DFT results

| Formula | Symmetry | Functional | Result |
|---|---|---|---|
| CaScPt$_2$Ga | I$\bar{4}$m2 | r2SCAN | nearest-neighbour spacing d(Pt–Pt) 2.63 Å; NN Pt–Ga separation 2.64 Å; NN Sc–Pt separation 2.64 Å; NN Ca–Pt separation 3.20 Å |
| TlZnBr$_3$ | P1 | r²SCAN+rVV10 | NN Zn–Br separation 2.35 Å; NN Tl–Br separation 3.26 Å |
| NiSnF$_4$ | C2/c | r²SCAN+U | NN Ni–F separation 1.99 Å; NN Sn–F separation 2.17 Å |
| CoSnSe3 | P21/m | r²SCAN+rVV10 | NN Co–Se separation 2.42 Å; NN Sn–Se separation 2.63 Å |
| CaAgCuF6 | P-31c | r2SCAN | NN Cu–F separation 1.92 Å; NN Ca–F separation 2.27 Å; NN Ag–F separation 2.36 Å |
| KCeTe$_2$ | R$\bar{3}$m | r²SCAN+rVV10 | NN Ce–Te separation 3.21 Å; NN K–Te separation 3.51 Å |
| PdCu$_5$Zn$_2$ | Pbam | r2SCAN | nearest-neighbour spacing d(Cu–Cu) 2.54 Å; NN Cu–Zn separation 2.54 Å; NN Pd–Zn separation 2.58 Å |
| ScNi$_2$Si | P6$_3$/mmc | r2SCAN | NN Ni–Si separation 2.34 Å; NN Sc–Ni separation 2.67 Å |
| Ca2AlOsO6 | P21/c | r2SCAN | NN Al–O separation 1.90 Å; NN Os–O separation 1.96 Å; NN Ca–O separation 2.34 Å |
| SrCaSi2P4 | I-4 | r2SCAN | NN Si–P separation 2.24 Å; NN Ca–P separation 2.94 Å; NN Sr–P separation 3.02 Å |
| Ba$_2$Ca$_3$Pt$_4$ | P2$_1$/c | r2SCAN | nearest-neighbour spacing d(Pt–Pt) 2.76 Å; NN Ca–Pt separation 2.97 Å; NN Ba–Pt separation 3.24 Å |
| Ti$_5$Os$_2$ | R$\bar{3}$m | r2SCAN | NN Ti–Os separation 2.54 Å |
| Cd$_2$OBrF | C2/m | r2SCAN | NN Cd–O separation 2.13 Å; NN Cd–F separation 2.26 Å; NN Cd–Br separation 2.83 Å |
| C9H6N12S4Zn4 | R3m | r²SCAN+rVV10 | NN C–H separation 1.08 Å; NN C–N separation 1.17 Å; NN C–S separation 1.62 Å; NN Zn–N separation 1.93 Å; NN Zn–S separation 2.29 Å |
| Y$_2$Mn$_5$B$_4$ | Fmmm | r2SCAN | NN Mn–B separation 2.03 Å; NN Y–B separation 2.81 Å |
| Ti$_6$InSn | Pm$\bar{3}$ | r2SCAN | nearest-neighbour spacing d(Ti–Ti) 2.64 Å; NN Ti–In separation 2.95 Å; NN Ti–Sn separation 2.95 Å |